B2 Ti1 (P6/mmm, No. 191), added Mg atom, in a B site, the original B pushed off it by DFT (r2SCAN) => Bader charge of Mg 1.49 e, magnetic moment of Mg 0 μB, relaxation volume 22.1 Å³, shortest Mg-B distance 1.98 Å, shortest Mg-Ti distance 2.45 Å